Formula & Case & Theory & Remark & Result \\
\hline
amorphous Si3N4 with 4.3 NH2 and 4.3 NH per nm² & bis(cyclopentadienyl)dimethylhafnium adsorbed on a full inhibitor layer of acetic acid (bound by AcOH + NH2* → C2H3O2* + NH3; 4.3 per nm²), 1.16 nm² cell & r²SCAN+rVV10 & one patch of a glass that a learned potential made; the slab has a lower form & shortest distance from the molecule's H to an inhibitor's O 2.37 Å; height of the precursor's Hf above the undisturbed layer's top heavy atom 2.0 Å; net Bader charge of the adsorbed molecule 0.01 e \\
amorphous SiO2 with 4.1 OH per nm² & tricarbonyl(cycloheptatriene)molybdenum adsorbed on a full inhibitor layer of trimethoxy(propyl)silane (bound by Si(nPr)(OMe)3 + H* → SiC5H13O2* + CH4O; 2.8 per nm²), 1.45 nm² cell & r²SCAN+rVV10 & one patch of a glass that a learned potential made; the slab has a lower form & shortest distance from the molecule's H to an inhibitor's O 2.36 Å; height of the precursor's Mo above the undisturbed layer's top heavy atom 2.3 Å; net Bader charge of the adsorbed molecule -0.01 e \\